{"compound": "silicon-I", "system": "tin–vacancy pair (Sn_Si–V_Si), charge -1, spin 1/2, about C2h symmetry, nucleus: Si with 4 Si at 2.36 to 2.39 Å, 3.93 Å from the atom with the most spin, mean of 4 alike", "method": "DFT-HSE06", "remark": "sensitive to the k-mesh; the isotropic part lacks core polarization", "²⁹Si isotropic hyperfine coupling constant [MHz]": -8.62, "²⁹Si anisotropic hyperfine parameter b (with A∥ = a + 2b) [MHz]": -1.67}
{"compound": "4H-silicon carbide", "system": "carbon monovacancy complexed with an interstitial hydrogen atom (V_C–Hᵢ), 4H polytype, charge 0, spin 1/2, on the quasi-cubic site of C, about Cs symmetry, nucleus: Si with 1 H at 1.75 Å and 3 C at 1.87 to 1.90 Å, with the most spin", "method": "PBEsol on HSE06 geometries", "remark": "the isotropic part lacks core polarization", "²⁹Si isotropic hyperfine coupling constant [MHz]": -309, "²⁹Si anisotropic hyperfine parameter b (with A∥ = a + 2b) [MHz]": -39.4}
{"compound": "beta-silicon nitride", "space_group": "P6₃/m", "system": "substitutional chromium on the silicon site (Cr_Si), charge 0, spin 1, about Cs symmetry, nucleus: Si with 4 N at 1.73 to 1.74 Å, 3.12 Å from the atom with the most spin, mean of 2 alike", "method": "DFT-HSE06", "remark": "the isotropic part lacks core polarization", "²⁹Si isotropic hyperfine coupling constant [MHz]": -8.68, "²⁹Si anisotropic hyperfine parameter b (with A∥ = a + 2b) [MHz]": -1.01}
{"compound": "alpha-quartz silicon dioxide", "system": "interstitial fluorine atom complexed with an interstitial fluorine atom (Fᵢ–Fᵢ), charge -1, spin 1/2, about C1 symmetry, nucleus: Si with 4 O at 1.60 to 1.63 Å, 3.44 Å from the atom with the most spin", "method": "r2SCAN on HSE06 geometries", "remark": "this charge is never the stable one; HSE06, which gave the structure, may spread the hole too far; the isotropic part lacks core polarization", "²⁹Si isotropic hyperfine coupling constant [MHz]": 16.3, "²⁹Si anisotropic hyperfine parameter b (with A∥ = a + 2b) [MHz]": -0.70}